A surface Rh atom (bonded to 9 Rh, and to N of the adsorbate; 0.1 Å above the adsorbate-free surface's top heavy atom) beside intact adsorbed HNEtMe on pristine Rh(111) (coverage = 1.01/nm2) was studied in r2SCAN ΔSCF on r2SCAN+rVV10 geometries (remark: its lab check passed, but had no case like this), where its BE(Rh 3d5/2) relative to the Fermi edge with single-line experimental calibration equals 307.15 eV, its ΔEB(Rh 3d5/2) relative to the substrate line equals -0.07 eV, its initial-state part of BE(Rh 3d5/2) − BE(substrate Rh 3d5/2) equals -0.23 eV and its final-state relaxation term in BE(Rh 3d5/2) − BE(substrate Rh 3d5/2) equals 0.16 eV.